Calculated properties

Si-I, Pd substitutional (PdSi), charge -1, spin 1/2, about C1 symmetry, nucleus: Si with 4 Si at 2.35 to 2.38 Å, 3.67 Å from the atom with the most spin, mean of 2 alike
functional: PBEsol on HSE06 geometries
remark: not the lowest state that a search found; the ground state is unsure
local spin population from Voronoi analysis: 0.018 electrons